Task: estimate the a photodiode's simulation (drift-diffusion, with HSE06's gap and AMSET on r²SCAN's bands) result for cubic cadmium selenide (CdSe) (Pa-3) (wavelength: 630, thickness: 500, diameter: 5, bias: 0, gap: HSE06, bands: semilocal).
Answer: PD bandwidth 19.89 GHz, quantum efficiency under 630 nm illumination 94 %, bandwidth-efficiency product 18.74 GHz and saturation current density J_sat 789.9 A/cm²

Task: estimate the a photodiode's simulation (drift-diffusion, with HSE06's gap and AMSET on r²SCAN's bands) result for MgSnN2 (P-4m2) (wavelength: 470, thickness: 500, diameter: 20, bias: 1.2, gap: HSE06, bands: semilocal).
Answer: PD bandwidth 35.15 GHz, quantum efficiency under 470 nm illumination 98 %, bandwidth-efficiency product 34.34 GHz and saturation current density J_sat 7953.4 A/cm²

Q: What does a photodiode's simulation (drift-diffusion from r²SCAN and HSE06, with an input set by hand) give for tetragonal silicon disulfide (I-42d) (wavelength: 248, thickness: 2000, diameter: 50, bias: 3, gap: HSE06, bands: semilocal, shift: 0.4) (remark: with an input set by hand)?
A: The PD bandwidth is 4.60 GHz, the quantum efficiency under 248 nm illumination is 92 %, the bandwidth-efficiency product is 4.22 GHz and the saturation current density J_sat is 645.2 A/cm².

Task: estimate the a photodiode's simulation (drift-diffusion, with HSE06's gap and AMSET on r²SCAN's bands) result for tetragonal CCd2N2S (P-4m2) (wavelength: 389, thickness: 2000, diameter: 50, bias: 3, gap: HSE06, bands: semilocal).
Answer: PD bandwidth 1.33 GHz, quantum efficiency under 389 nm illumination 84 %, bandwidth-efficiency product 1.12 GHz and saturation current density J_sat 188.4 A/cm²

Task: estimate the a photodiode's simulation (drift-diffusion, with HSE06's gap and AMSET on r²SCAN's bands) result for monoclinic PdS3Si (C2/m).
Answer: PD bandwidth 9.53 GHz, bandwidth-efficiency product 9.53 GHz, saturation current density J_sat 365.4 A/cm² and quantum efficiency under 355 nm illumination 100 %

Task: estimate the a photodiode's simulation (drift-diffusion, with HSE06's gap and AMSET on r²SCAN's bands) result for rhombohedral GaInMgSe2Te2 (R3m).
Answer: PD bandwidth 31.89 GHz, bandwidth-efficiency product 31.85 GHz, saturation current density J_sat 4445.9 A/cm² and quantum efficiency under 430 nm illumination 100 %

Q: What does a photodiode's simulation (drift-diffusion, with HSE06's gap and AMSET on r²SCAN's bands) give for orthorhombic stannous oxide (SnO) (P212121) (wavelength: 580, thickness: 500, diameter: 5, bias: 0, gap: HSE06, bands: semilocal)?
A: The PD bandwidth is 22.63 GHz, the quantum efficiency under 580 nm illumination is 99 %, the bandwidth-efficiency product is 22.44 GHz and the saturation current density J_sat is 2382.4 A/cm².

Task: estimate the a photodiode's simulation (drift-diffusion, with HSE06's gap and carriers and r²SCAN's spectrum) result for tetragonal Ge31Si (P-42m).
Answer: PD bandwidth 155.45 GHz, bandwidth-efficiency product 120.97 GHz, saturation current density J_sat 72734.2 A/cm² and quantum efficiency under 940 nm illumination 78 %

Task: estimate the a photodiode's simulation (drift-diffusion, with HSE06's gap and carriers and r²SCAN+rVV10's spectrum) result for orthorhombic As3In5P2 (Imm2).
Answer: PD bandwidth 35.95 GHz, bandwidth-efficiency product 35.87 GHz, saturation current density J_sat 4452.6 A/cm² and quantum efficiency under 850 nm illumination 100 %

Task: estimate the a photodiode's simulation (drift-diffusion, with HSE06's gap and carriers and r²SCAN's spectrum) result for monoclinic Ga2O5Pb (C2/c) (wavelength: 355, thickness: 2000, diameter: 80, bias: 5, gap: HSE06, bands: hse06).
Answer: PD bandwidth 6.69 GHz, quantum efficiency under 355 nm illumination 100 %, bandwidth-efficiency product 6.69 GHz and saturation current density J_sat 862.2 A/cm²

Task: estimate the a photodiode's simulation (drift-diffusion, with HSE06's gap and AMSET on r²SCAN's bands) result for monoclinic LaO9V3 (P21/m).
Answer: PD bandwidth 0.48 GHz, bandwidth-efficiency product 0.48 GHz, saturation current density J_sat 71.8 A/cm² and quantum efficiency under 193 nm illumination 100 %

Q: What does a photodiode's simulation (drift-diffusion, with HSE06's gap and AMSET on r²SCAN's bands) give for monoclinic As2O8Te (Cc) (wavelength: 266, thickness: 1200, diameter: 40, bias: 3, gap: HSE06, bands: semilocal)?
A: The PD bandwidth is 9.16 GHz, the quantum efficiency under 266 nm illumination is 100 %, the bandwidth-efficiency product is 9.16 GHz and the saturation current density J_sat is 955.7 A/cm².

Q: What does a photodiode's simulation (drift-diffusion from r²SCAN and HSE06, with an input set by hand) give for rhombohedral Ru4SeTe7 (R3) (wavelength: 670, thickness: 2500, diameter: 30, bias: 5, gap: HSE06, bands: semilocal, shift: 0.13) (remark: with an input set by hand)?
A: The PD bandwidth is 7.30 GHz, the quantum efficiency under 670 nm illumination is 98 %, the bandwidth-efficiency product is 7.16 GHz and the saturation current density J_sat is 1651.0 A/cm².

Task: estimate the a photodiode's simulation (drift-diffusion, with HSE06's gap and AMSET on r²SCAN's bands) result for Cd4SeS3 (P-43m) (wavelength: 405, thickness: 500, diameter: 20, bias: 1.2, gap: HSE06, bands: semilocal).
Answer: PD bandwidth 35.92 GHz, quantum efficiency under 405 nm illumination 99 %, bandwidth-efficiency product 35.54 GHz and saturation current density J_sat 6071.8 A/cm²

Q: What does a photodiode's simulation (drift-diffusion, with HSE06's gap and AMSET on r²SCAN's bands) give for SnGeSeS (P21/m) (wavelength: 670, thickness: 2500, diameter: 30, bias: 5, gap: HSE06, bands: semilocal)?
A: The PD bandwidth is 4.79 GHz, the quantum efficiency under 670 nm illumination is 100 %, the bandwidth-efficiency product is 4.79 GHz and the saturation current density J_sat is 567.7 A/cm².

Task: estimate the a photodiode's simulation (drift-diffusion, with HSE06's gap and AMSET on r²SCAN's bands) result for trigonal Br6HfHg3Te2 (P-3m1) (wavelength: 355, thickness: 2000, diameter: 50, bias: 3, gap: HSE06, bands: semilocal).
Answer: PD bandwidth 0.31 GHz, quantum efficiency under 355 nm illumination 83 %, bandwidth-efficiency product 0.26 GHz and saturation current density J_sat 83.9 A/cm²

Task: estimate the a photodiode's simulation (drift-diffusion, with HSE06's gap and AMSET on r²SCAN's bands) result for rhombohedral C2CdMgN4 (R-3m) (wavelength: 248, thickness: 2000, diameter: 50, bias: 3, gap: HSE06, bands: semilocal).
Answer: PD bandwidth 0.71 GHz, quantum efficiency under 248 nm illumination 54 %, bandwidth-efficiency product 0.38 GHz and saturation current density J_sat 178.8 A/cm²

Q: What does a photodiode's simulation (drift-diffusion, with HSE06's gap and carriers and r²SCAN+rVV10's spectrum) give for rhombohedral Bi2S4Sn (R-3m) (wavelength: 940, thickness: 800, diameter: 10, bias: 2.8, gap: HSE06, bands: hse06)?
A: The PD bandwidth is 15.77 GHz, the quantum efficiency under 940 nm illumination is 100 %, the bandwidth-efficiency product is 15.71 GHz and the saturation current density J_sat is 15299.6 A/cm².

Task: estimate the a photodiode's simulation (drift-diffusion, with HSE06's gap and AMSET on r²SCAN's bands) result for monoclinic indium zinc sulfide (ZnIn2S4) (P2/m).
Answer: PD bandwidth 7.32 GHz, bandwidth-efficiency product 7.32 GHz, saturation current density J_sat 425.9 A/cm² and quantum efficiency under 355 nm illumination 100 %

Task: estimate the a photodiode's simulation (drift-diffusion, with HSE06's gap and carriers and r²SCAN+rVV10's spectrum) result for monoclinic In2SbSe2 (C2/m) (wavelength: 980, thickness: 1000, diameter: 20, bias: 1, gap: HSE06, bands: hse06) (remark: for evenly absorbed light, since the calculation absorbs none).
Answer: PD bandwidth 1.98 GHz and saturation current density J_sat 310.5 A/cm²

Task: estimate the a photodiode's simulation (drift-diffusion, with HSE06's gap and AMSET on r²SCAN's bands) result for cubic C32Si31Ti (P-43m) (wavelength: 355, thickness: 2000, diameter: 80, bias: 5, gap: HSE06, bands: semilocal).
Answer: PD bandwidth 12.90 GHz, quantum efficiency under 355 nm illumination 100 %, bandwidth-efficiency product 12.85 GHz and saturation current density J_sat 1745.2 A/cm²

Q: What does a photodiode's simulation (drift-diffusion, with HSE06's gap and AMSET on r²SCAN's bands) give for tetragonal H4MgRb2 (I4/mmm) (wavelength: 248, thickness: 2000, diameter: 50, bias: 3, gap: HSE06, bands: semilocal)?
A: The PD bandwidth is 13.08 GHz, the quantum efficiency under 248 nm illumination is 100 %, the bandwidth-efficiency product is 13.08 GHz and the saturation current density J_sat is 682.4 A/cm².

Task: estimate the a photodiode's simulation (drift-diffusion, with HSE06's gap and AMSET on r²SCAN's bands) result for GaAlN2 (P3m1).
Answer: PD bandwidth 24.60 GHz, bandwidth-efficiency product 24.60 GHz, saturation current density J_sat 1749.0 A/cm² and quantum efficiency under 248 nm illumination 100 %

Q: What does a photodiode's simulation (drift-diffusion, with G0W0's gap, HSE06's carriers and r²SCAN's spectrum) give for trigonal Ge3Si (P3m1) (wavelength: 940, thickness: 600, diameter: 5, bias: 1.2, gap: G0W0, bands: hse06)?
A: The PD bandwidth is 159.62 GHz, the quantum efficiency under 940 nm illumination is 27 %, the bandwidth-efficiency product is 43.55 GHz and the saturation current density J_sat is 66602.6 A/cm².

Task: estimate the a photodiode's simulation (drift-diffusion, with HSE06's gap and AMSET on r²SCAN's bands) result for monoclinic InSbSe (P2/m) (wavelength: 980, thickness: 1000, diameter: 20, bias: 1, gap: HSE06, bands: semilocal).
Answer: PD bandwidth 7.48 GHz, quantum efficiency under 980 nm illumination 97 %, bandwidth-efficiency product 7.24 GHz and saturation current density J_sat 523.7 A/cm²

Task: estimate the a photodiode's simulation (drift-diffusion, with HSE06's gap and AMSET on r²SCAN's bands) result for tetragonal GeSe3Zn (I-42d) (wavelength: 470, thickness: 500, diameter: 20, bias: 1.2, gap: HSE06, bands: semilocal).
Answer: PD bandwidth 30.59 GHz, quantum efficiency under 470 nm illumination 100 %, bandwidth-efficiency product 30.45 GHz and saturation current density J_sat 4616.6 A/cm²

Task: estimate the a photodiode's simulation (drift-diffusion, with HSE06's gap and AMSET on r²SCAN's bands) result for cubic IrPSe (P213) (wavelength: 430, thickness: 400, diameter: 20, bias: 0.8, gap: HSE06, bands: semilocal).
Answer: PD bandwidth 24.67 GHz, quantum efficiency under 430 nm illumination 87 %, bandwidth-efficiency product 21.46 GHz and saturation current density J_sat 10522.7 A/cm²

Task: estimate the a photodiode's simulation (drift-diffusion, with HSE06's gap and carriers and r²SCAN+rVV10's spectrum) result for monoclinic As4Ru (C2/c) (wavelength: 980, thickness: 1000, diameter: 20, bias: 1, gap: HSE06, bands: hse06) (remark: for evenly absorbed light, since the calculation absorbs none).
Answer: PD bandwidth 21.43 GHz and saturation current density J_sat 2932.5 A/cm²

Q: What does a photodiode's simulation (drift-diffusion, with HSE06's gap and AMSET on r²SCAN's bands) give for tetragonal calcium tungsten oxide?
A: The PD bandwidth is 0.30 GHz, the bandwidth-efficiency product is 0.30 GHz, the saturation current density J_sat is 24.9 A/cm² and the quantum efficiency under 193 nm illumination is 100 %.

Q: What does a photodiode's simulation (drift-diffusion, with HSE06's gap and AMSET on r²SCAN's bands) give for orthorhombic BiGaO7SbY (Ima2) (wavelength: 248, thickness: 2000, diameter: 50, bias: 3, gap: HSE06, bands: semilocal)?
A: The PD bandwidth is 1.62 GHz, the quantum efficiency under 248 nm illumination is 100 %, the bandwidth-efficiency product is 1.62 GHz and the saturation current density J_sat is 213.1 A/cm².

Q: What does a photodiode's simulation (drift-diffusion, with HSE06's gap and carriers and r²SCAN+rVV10's spectrum) give for rhombohedral As2Ge2MgSe2 (R-3m) (wavelength: 850, thickness: 1500, diameter: 30, bias: 3, gap: HSE06, bands: hse06)?
A: The PD bandwidth is 19.95 GHz, the quantum efficiency under 850 nm illumination is 88 %, the bandwidth-efficiency product is 17.65 GHz and the saturation current density J_sat is 2695.6 A/cm².

Task: estimate the a photodiode's simulation (drift-diffusion from r²SCAN and HSE06, with an input set by hand) result for orthorhombic MgO5Sn2 (Cmc21) (wavelength: 266, thickness: 1000, diameter: 30, bias: 2, gap: HSE06, bands: semilocal, shift: 0.6) (remark: with an input set by hand).
Answer: PD bandwidth 4.73 GHz, quantum efficiency under 266 nm illumination 31 %, bandwidth-efficiency product 1.48 GHz and saturation current density J_sat 1410.3 A/cm²